First-principles data

| Crystal | Symmetry | Case | Theory | Remark | Density of states within about 0.2 eV of the Fermi level [states/eV per atom] |
|---|---|---|---|---|---|
| PdPtGeSi | Pmn2_1 | (100) slab, slab thickness = 7.1 Å | PW91 | - | 0.391 |
| LaNiSi | I41md | (110) surface, 4.4 Å film | PBEsol | - | 0.863 |
| ZrSeTe | P3m1 | freestanding sheet, 3L | LDA | - | 0.259 |
| CuAl3 | P4/mmm | (110) slab, slab thickness = 5.9 Å | PBEsol | doubtful: the k-mesh, or the interpolation on it, may be too coarse | 0.459 |
| PdNiGe2 | - | (100)-cut slab, about 9 Å thick, orientation given in the ordered crystal's axes, with platinum in place of the outermost nickel | PBE | - | 0.488 |
| Hf2Au | I4/mmm | (001) surface, 5.8 Å film | PBEsol | - | 2.009 |
| CoSn2 | I4/mcm | - | PBEsol | - | 0.487 |
| PdPtTe2 | P-3m1 | (11-20) surface, 10.5 Å film | PBEsol | - | 0.591 |
| hcp Ru | - | (0001) slab, slab thickness = 8.6 Å | PBEsol | - | 1.182 |
| delta-Al3Ni2 | P-3m1 | (0001) slab, slab thickness = 9.8 Å | PBE | - | 0.253 |
| LuIn3 | Pm-3m | (111) slab, slab thickness = 10.4 Å | PBE | doubtful | 0.492 |
| YIrCoSi2 | I-4m2 | - | PBEsol | - | 0.441 |